We ran DFT (PBEsol) on SnGe4C in P3m1, no. 156 and found that its density of states within about 0.2 eV of the Fermi level is 0.210 states/eV per atom, its shear modulus (Hill average) is 35.08 GPa, its Young's modulus (Hill average) is 90.07 GPa, its elastic constant C11 is 109.6 GPa, its elastic constant C12 is 48.72 GPa and its elastic constant C13 is 38.92 GPa.
We ran HSE06 hybrid DFT on W5Au in Cmmm, no. 65 and found that its density of states within about 0.2 eV of the Fermi level is 0.344 states/eV per atom.
When MgRhPdGa in F-43m, no. 216 is calculated with r2SCAN meta-GGA, the density of states within about 0.2 eV of the Fermi level is 0.419 states/eV per atom, the mean Fermi velocity is 5.381 10⁵ m/s, the Drude plasma energy (mean over directions) is 5.529 eV and the resistivity times mean free path, ρλ (mean over directions) is 12.73 10⁻¹⁶ Ω m².
When HfPdCuGa in F-43m, no. 216 is calculated with r2SCAN meta-GGA, the density of states within about 0.2 eV of the Fermi level is 0.335 states/eV per atom, the mean Fermi velocity is 5.478 10⁵ m/s, the Drude plasma energy (mean over directions) is 4.236 eV and the resistivity times mean free path, ρλ (mean over directions) is 15.97 10⁻¹⁶ Ω m².
When Ta2NbMoC3 in R3m, no. 160 is calculated with vdW-DF-cx, the density of states within about 0.2 eV of the Fermi level is 0.444 states/eV per atom.
When AgZrZn2 in Amm2 (on the lattice of MgZrZn2) is calculated with BEEF-vdW, the density of states within about 0.2 eV of the Fermi level is 0.669 states/eV per atom and the mean Fermi velocity is 3.505 10⁵ m/s.
When ordered Mg0.5Hg0.5MoN2 in P-3m1, no. 164 is calculated with DFT (PBEsol), the density of states within about 0.2 eV of the Fermi level is 0.363 states/eV per atom.
We ran HSE06 hybrid DFT on Hf3TiCN3 in Pmmm, no. 47 and found that its density of states within about 0.2 eV of the Fermi level is 0.256 states/eV per atom.
When Mg4IrAgGe2 in P-6m2, no. 187 is calculated with DFT (PBEsol), the density of states within about 0.2 eV of the Fermi level is 0.241 states/eV per atom, the shear modulus (Hill average) is 47.39 GPa, the Young's modulus (Hill average) is 119.9 GPa, the elastic constant C11 is 180.3 GPa, the elastic constant C12 is 92.89 GPa and the elastic constant C13 is 25.96 GPa.
When Ta2Si in I4/mcm, no. 140 (under biaxial strain of +3% in the (001) plane) is calculated with vdW-DF3-opt2, the density of states within about 0.2 eV of the Fermi level is 0.580 states/eV per atom, the energy relative to the unstrained cell is 32.80 meV/atom and the mean in-plane stress, positive in tension is 11.01 GPa.
When Ti2HfNbRu4 in P4/mmm is calculated with rev-vdW-DF2, the density of states within about 0.2 eV of the Fermi level is 0.578 states/eV per atom.
We ran DFT-LDA on TlInS in Cmcm, no. 63 (under biaxial strain of -2.4% in the (001) plane) and found that its density of states within about 0.2 eV of the Fermi level is 0.194 states/eV per atom, its energy relative to the unstrained cell is 10.54 meV/atom and its mean in-plane stress, positive in tension is -2.966 GPa.